First-principles data

We ran r²SCAN+rVV10 on La2Al17 (space group R-3m) and found that its incompressibility is 82 GPa.

We ran r2SCAN on Sc3In2Ga (space group P4/mmm, no. 123) and found that its incompressibility is 75 GPa.

When Be15FeO16 (space group Cm, no. 8) is calculated with r2SCAN, the incompressibility is 216 GPa.

When Hf2CoAl3 (space group P63/mmc, no. 194) is calculated with r2SCAN, the incompressibility is 137 GPa.

When Ag2MgGeS4 (space group Pc, no. 7) is calculated with r2SCAN, the incompressibility is 59 GPa.

We ran r2SCAN on Cd2Si2As3P (space group C2, no. 5) and found that its incompressibility is 72 GPa.

When Sc5N4 (space group C2/m) is calculated with r2SCAN, the incompressibility is 168 GPa.

We ran r²SCAN+rVV10 on Al2CS (space group I-42d, no. 122) and found that its incompressibility is 123 GPa.

When NaNdFeWO6 (space group P21, no. 4) is calculated with r²SCAN+U, the incompressibility is 133 GPa.

When Au2Sb3 (space group R-3m, no. 166) is calculated with r²SCAN+D4, the incompressibility is 75 GPa.

We ran r²SCAN+rVV10 on Te2Br2Cl2 (space group P1, no. 1) and found that its incompressibility is 14 GPa.

We ran r²SCAN+rVV10 on CdBeO2 (space group I-42d, no. 122) and found that its incompressibility is 157 GPa.

We ran r2SCAN on Sm2(SeO3)3 (space group P-1, no. 2) and found that its incompressibility is 42 GPa.

We ran r2SCAN on TiW7 (space group Im-3m, no. 229) and found that its incompressibility is 295 GPa.

We ran r2SCAN on Sc8Ti9PtB36 (space group R-3m) and found that its incompressibility is 226 GPa.

We ran r2SCAN on TbRh3B2 (space group P6/mmm, no. 191) and found that its incompressibility is 227 GPa.